When trigonal BaBePH (P3m1) is calculated with TM, the computed widest gap near the Fermi level is 1.523 eV and the computed gap between filled and empty levels is 1.523 eV.

We ran SOGGA on orthorhombic W2MoCo3 (110) (Pmm2) (4.3 Å film) and found that its computed band gap is 0.00 eV.

When monoclinic Zr6N5 (110) (C2/m) (13.9 Å film) is calculated with PBEsol, the computed band gap is 0.00 eV.

We ran PET-OMat-S (machine-learned potential) on tetragonal Hf5MoRu4 (P4/mmm) (remark: without LO-TO splitting) and found that its top optical phonon is 208 cm-1.

We ran rSCAN on the (110) surface of chalcopyrite CuGaSe2 (I-42d) (7.9 Å film) (remark: doubtful: it includes the strain energy of another functional's geometry) and found that its surface energy is 0.43 J/m2.

When an iridium-for-tantalum substitution in wolframite-type scandium orthotantalate (P2/c) (12.5% Ir) is calculated with LDA, the computed widest gap near the Fermi level is 1.953 eV and the computed gap between filled and empty levels is 0.000 eV.

We ran r2SCAN on USeTe (Pnma) and found that its energy of formation is -1.32 eV/atom.

When Hf substituting for Pb in rock-salt PbSe (Fm-3m) (3.7% Hf) is calculated with r2SCAN, the net spin moment of the cell is 0.000 μB and the largest spin moment on one atom is 0.000 μB.

We ran MACE-MPA-0 (machine-learned potential) on AgCuZn2 (R-3m) and found that its energy of formation is -0.03 eV/atom.

We ran r2SCAN on tetragonal YNiCuSi2 (100) (I-4m2) (9.8 Å film) and found that its density of states within about 0.2 eV of the Fermi level is 0.552 states/eV per atom.

We ran BLYP on Lu substituting for Sn in IrSn (P-3m1) (1 in 18) and found that its density of states within about 0.4 eV of the Fermi level is 0.421 states/eV per atom.

We ran TASK on a sheet of MoSeTe (Imm2) (1 layer) and found that its electron affinity is 3.64 eV.